r²SCAN+rVV10 predicts that Mg and Si co-doped wurtzite AlN (25% and 25% of cation sites, respectively) (cell and ions relaxed to zero stress, single Al24Mg12Si12N48 SQS cell) has a mean Bader net atomic charge on aluminum of 2.50 e, a mean Bader net atomic charge on magnesium of 1.70 e, a mean Bader net atomic charge on silicon of 3.14 e and a mean Bader net atomic charge on nitrogen of -2.46 e.
r²SCAN ΔSCF on r²SCAN+rVV10 geometries predicts that a surface Ru atom (bonded to 6 Al and 4 Ru, and to In of the adsorbate; level with the adsorbate-free surface's top heavy atom; one of 2 alike) beside reacted InMe3 (split into CH3In (on Al and Ru) and 2 × CH3 (on Al and Ru)) on bare RuAl(110) (coverage 1.00 per nm²) (remark: its lab check passed, but had no case like this; other products may be lower) has a Ru 3d5/2 binding energy shift relative to the substrate peak of -0.02 eV, an initial-state term of ΔE_B(Ru 3d5/2) relative to the substrate line of 0.04 eV and a Ru 3d5/2 final-state shift vs. the substrate line of -0.06 eV.
HSE06 on r²SCAN geometries gives an O atom (bonded to 1 In and 2 Ga; 3.98 Å from the defect) at an O vacancy (charge +2; the missing O was bonded to 2 In, 1 Ga and 1 Zn; nearest metals In at 2.1 Å, Ga at 2.2 Å, Zn at 2.5 Å, Zn at 3.6 Å and In at 3.6 Å) in amorphous In-Ga-Zn-O (In:Ga:Zn = 1:3:2) (remark: such values missed their lab check; a learned potential made the glass) a nuclear quadrupole coupling constant C_Q of ¹⁷O of 4.36 MHz.
PBEsol gives polar orthorhombic HfO2 (space group Pca2_1) with 6.25% of the cations replaced by Y and 6.25% by Nb ((001) layer strained biaxially by +2%, random alloy modelled by a single Hf28Y2Nb2O64 SQS, no domain walls, long axis as 1 and polarization direction as 3, fluorite taken as the nonpolar reference) (remark: not checked against measurements) a second-order elastic constant C11 of 236 GPa, a second-order elastic constant C22 of 355 GPa, a second-order elastic constant C33 of 342 GPa, a second-order elastic constant C23 of 105 GPa, a second-order elastic constant C13 of 67 GPa and a second-order elastic constant C12 of 71 GPa.
PBEsol predicts that the Si self-interstitial in LuSi (lutetium monosilicide) (space group Cmcm) (remark: the same calculation in r2SCAN missed its lab check on diffusion in compounds) has an activation energy for migration along [100] of 1.49 eV, an activation energy for diffusion along a (formation + migration), stoichiometric crystal at 300 °C of 4.60 eV, a migration energy E_m (∥ b) of 1.61 eV, an activation energy for diffusion along b (formation + migration), stoichiometric crystal at 300 °C of 4.72 eV, a migration energy E_m (∥ c) of 1.10 eV and a Q∥c (formation plus migration), stoichiometric crystal at 300 °C of 4.21 eV.
HSE06 (partly with r²SCAN force constants) + T-matrix and Boltzmann transport predicts that a substitutional O impurity at the P site in zinc-blende boron phosphide (space group F-43m) (charge 0, 1 unpaired e⁻, defect conc. 1E20/cm³) (remark: the same calculation in r2SCAN missed its lab check; leaves out scattering by the defect's spin or reorientation; from a small supercell, whose images affect the defect strongly) has an average inverse relaxation time for phonon-defect scattering at 1.5 THz (force-constant change ΔK only) of 0.066 ns⁻¹, an average inverse relaxation time for phonon-defect scattering at 2 THz (force-constant change ΔK only) of 0.21 ns⁻¹, an average inverse relaxation time for phonon-defect scattering at 3 THz (force-constant change ΔK only) of 1.2 ns⁻¹, an average inverse relaxation time for phonon-defect scattering at 4 THz (force-constant change ΔK only) of 4.8 ns⁻¹, an average inverse relaxation time for phonon-defect scattering at 6 THz (force-constant change ΔK only) of 53 ns⁻¹ and an average inverse relaxation time for phonon-defect scattering at 8 THz (force-constant change ΔK only) of 80 ns⁻¹.
PBEsol + Landauer transport gives Ta at the Σ7 (21-30)[0001] symmetric tilt grain boundary in hcp Ru (substituting for Ru, 1.64 solute atoms per nm²) (remark: the same calculation in r2SCAN missed its lab check on pure metals' clean boundaries; may not be converged) an excess specific resistance relative to the clean boundary of 0.060 fΩ m², a Sharvin-corrected specific resistance of 0.640 fΩ m², an electron reflection coefficient R (mean) of 48.3 % and an area-normalised Landauer conductance, G/A of 0.7548 ×10¹⁵ S/m².
LAK on r²SCAN geometries predicts that a Ga atom (bonded to 4 O; 3.74 Å from the defect) at an O vacancy (charge 0; the missing O was bonded to 3 Ga; nearest metals Ga at 1.5 Å, Ga at 1.7 Å, Ga at 2.2 Å, Ga at 3.3 Å and Ga at 3.5 Å) in amorphous Ga2O3 (a-Ga2O3) (remark: such values missed their lab check; a learned potential made the glass) has a nuclear quadrupole coupling constant C_Q of ⁷¹Ga of 24.0 MHz.
r²SCAN+rVV10 gives the reaction HfCp(NMe2)3 → Hf(C5H5)(NMe2)2* + NMe2* (HfCp(NMe2)3 = (cyclopentadienyl)tris(dimethylamido)hafnium) at a full inhibitor layer of pyridine (bound by pyridine → C5H4N* + ½ H2; 4.7 per nm²), less one molecule per cell, on bare Cu(111) (1.48 nm² cell) (remark: not checked against measurements; from a constrained structure, not a true saddle) a transition-state energy relative to the separated reactants of 2.21 eV, an activation energy from the adsorbed state of 3.13 eV and a shift of the transition-state energy by the inhibitor, inhibited less uninhibited surface, each at its best site of 2.98 eV.
r2SCAN gives Y-doped tetragonal (P42/nmc) HfO2 with Y on 6.25% of cation sites and compensating vacancies on 1.56% of O sites (lattice-matched to the polar phase's (001) plane under -1% biaxial strain, own minimum-energy orientation, cation disorder from a single Hf30Y2O63 SQS) (remark: not checked against measurements; the tetragonal cell is distorted, and is tetragonal only on average) an average high-frequency dielectric constant ε_∞ of 4.66.
r2SCAN predicts that a substitutional Cl impurity at the O site in cubic indium oxide (charge +1, atom: O with 4 In at 2.08 to 2.24 Å, 4.3 Å from the defect) has a ground-state Bader charge of O of -1.27 e and a defect-induced change in the Bader charge on oxygen of 0.02 e.
HSE06-D3(BJ)//r²SCAN+rVV10 predicts that the reaction BH3(g) → BH2* + H* (dissociative adsorption) at the two atoms of one dimer (bare Si and bare Si) on bare Si(001)-(2×1) surface, biaxial strain +3.0% (2.51 nm² slab cell) (remark: r2SCAN+rVV10 missed its lab check on barriers) has an activation barrier relative to the adsorbed state of 0.09 eV, a transition-state energy relative to the separated reactants of -2.13 eV and a reverse barrier of 0.01 eV.
ωB97X-D3(BJ) predicts that gaseous InCl3(thf) (name: trichloro(tetrahydrofuran)indium) has a net Hirshfeld charge on the In atom of 0.55 e, a minimum Hirshfeld atomic charge q(Cl) of -0.28 e, a highest Hirshfeld charge on any Cl atom of -0.27 e and a Hirshfeld charge on the tetrahydrofuran ligand of 0.27 e.
r²SCAN ΔSCF on r²SCAN+rVV10 geometries predicts that a surface Ir atom (bonded to 9 Ir, and to C of the adsorbate; 1.1 Å below the adsorbate-free surface's top heavy atom) beside reacted CF2 (split into CF (on Ir and O) and F (on Ir)) on (2×2) phase of fcc-site O on Ir(111) at 1/4 ML coverage (surface concentration Γ = 0.98 nm⁻²) (remark: its lab check passed, but had no case like this; other products may be lower) has an Ir 4f7/2 core-level binding energy (CLBE, Fermi-level reference, aligned to one measured peak) of 60.78 eV, an Ir 4f7/2 binding energy shift relative to the substrate peak of -0.02 eV, an initial-state term of ΔE_B(Ir 4f7/2) relative to the substrate line of -0.25 eV and an Ir 4f7/2 final-state shift vs. the substrate line of 0.23 eV.
r²SCAN with HSE06 band edges predicts that a substitutional Nb impurity at the Zr site in t-zirconia (remark: this method missed its lab check on levels) has a ZPL energy for hole capture by the 0 charge state of 4.24 eV, a d_FC (hole capture, initial charge state 0) of 0.96 eV, an average vibrational quantum for hole capture by a center of charge 0 of 70 meV, a lower-bound Huang-Rhys factor for capture of a hole by the defect with charge 0 of 13.8, a classical hole capture barrier from the configuration coordinate diagram (initial charge 0) of 2.80 eV and an emission FWHM at 300 K for hole capture in charge state 0 of 0.65 eV.
LDA gives the tetragonal (P42/nmc) phase of ZrO2 with cation-site Ta on 6.25% of cation sites and anion-site N on 3.12% of anion sites (cell and ions relaxed to zero stress, single Zr30Ta2O62N2 SQS cell) (remark: not checked against measurements) an average high-frequency dielectric constant ε_∞ of 5.75.